DFT results

triclinic Sn2PuNaBr8 in P-1, no. 2 by hybrid DFT (HSE06) → calculated direct band gap 2.82 eV
MnNi9Ga2 in P4/mmm by DFT (r2SCAN) → electric field gradient Vzz at Mn -0.03 ×10²¹ V/m², electric field gradient Vzz at Ga -0.06 ×10²¹ V/m², (Vxx − Vyy)/Vzz at the Ga site 0.00, magnitude of the Ga quadrupole coupling constant 0.257 MHz, highest Ga NQR frequency 0.129 MHz
rhombohedral GaCo4Mn2Ge in R-3m, no. 166 by DFT (r2SCAN) → electric field gradient Vzz at Mn 0.05 ×10²¹ V/m², (Vxx − Vyy)/Vzz at the Mn site 0.00, magnitude of the Mn quadrupole coupling constant 0.375 MHz, highest Mn NQR frequency 0.113 MHz, electric field gradient Vzz at Ga 0.03 ×10²¹ V/m², electric field gradient Vzz at Ge -0.30 ×10²¹ V/m²
Mg3CuAl3Si2 in P-62m by DFT (r2SCAN) → orbital-resolved DOS at EF for Cu 3d (eV⁻¹ per Cu atom) 0.11, orbital-resolved DOS at EF for Al 3p (eV⁻¹ per Al atom) 0.26, orbital-resolved DOS at EF for Si 3p (eV⁻¹ per Si atom) 0.29
monoclinic C10H18MnN2O8 in P21/c, no. 14 by r2SCAN+rVV10 → electron density-of-states effective mass 6.6 m_e, effective density of states at the conduction band edge at 300 K 4.3e+20 cm^-3, spacing of the two lowest conduction bands in the spin channel of the CBM 0.00 eV, hole effective mass 19 m_e, valence band DOS mass 10 m_e, NV (300 K) 8.4e+20 cm^-3
monoclinic Ag3Mg9La in C2/m, no. 12 by DFT (r2SCAN) → C11 105 GPa, C12 24.2 GPa, C13 27.1 GPa, C22 82.3 GPa, C23 42.3 GPa, C33 84.6 GPa
triclinic Mg7Ba2H18 in P-1, no. 2 by DFT (r2SCAN) → effective mass of electrons 1.10 m_e
rhombohedral Sn5Pt2 in R-3m, no. 166 by DFT (r2SCAN) → interband contribution to ε2 at 0.5 eV 66, interband contribution to ε2 at 0.75 eV 51, interband contribution to ε2 at 1 eV 58, interband contribution to ε2 at 1.25 eV 40, interband contribution to ε2 at 1.5 eV 31, interband contribution to ε2 at 2 eV 34
Rb2TlRhBr6 in Fm-3m by r2SCAN+rVV10 → effective mass of electrons 0.42 m_e
monoclinic C5H6BrNO4S in P21/c, no. 14 by r2SCAN+rVV10 → avg. Bader vol. (C) 9.2 Å^3, avg. Bader vol. (H) 5.7 Å^3, avg. Bader vol. (O) 17.0 Å^3, avg. Bader vol. (N) 6.5 Å^3, avg. Bader vol. (S) 6.8 Å^3, avg. Bader vol. (Br) 35.8 Å^3
trigonal MnBiLiCl6 in P-31c, no. 163 by r2SCAN+U+rVV10 → in-plane electron effective mass m*ab 0.97 m_e
BaMg6Ga4 in P-6m2 by DFT (r2SCAN) → reflectance at 450 nm 69 %, reflectance at 550 nm 68 %, reflectance at 633 nm 66 %, reflectance at 650 nm 65 %
VS4At in P-1 by r2SCAN+rVV10 → heat of formation -0.53 eV per atom
Ta2Au in Fmmm by DFT (r2SCAN) → electronic density of states N(EF) with SO coupling 0.58 per eV per atom
trigonal ZnS in P3m1, no. 156 by DFT (r2SCAN) → avg. Bader vol. (Zn) 13.1 Å^3, avg. Bader vol. (S) 26.1 Å^3
rhombohedral Zr7Cs2CI18 in R-3, no. 148 by r2SCAN+rVV10 shifted to the HSE06 gap → calculated onset energy in excess of the band gap Eg 0.10 eV, energy at which direct absorption first reaches 10 per micrometre 1.46 eV, direct optical absorption coefficient α at λ = 589 nm 0.072 per μm, photovoltaic efficiency limit of a 0.5 μm film from direct optical transitions 3.1 %